## tetragonal VRuCoAl (P4mm, #99)
LDA results
magnetization M: 0.00 Bohr magnetons per atom

## monoclinic Co7Ga3 (C2/m, #12)
GGA-PBEsol results
magnetization M: 0.76 Bohr magnetons per atom

## Li2MoF6 (P312)
LDA results
magnetization M: 0.22 Bohr magnetons per atom

## layered perovskite Sr2VO4, +1.5% biaxial strain in the (001) plane
mBEEF results
magnetization M: 0.14 Bohr magnetons per atom